First-principles data

bare RuAl (110) substrate, surface Ru atom (bonded to 6 Al and 4 Ru, and to C and Ga of the adsorbate; 0.2 Å above the adsorbate-free surface's top heavy atom; one of 2 alike) beside intact adsorbed GaMe3, coverage 1.00 per nm² by PBEsol ΔSCF on r2SCAN+rVV10 geometries (remark: its lab check passed, but had no case like this; at best metastable, as a reacted form is lower) -> core-level Ru 3d5/2 binding-energy shift (relative to the substrate's own line) 0.13 eV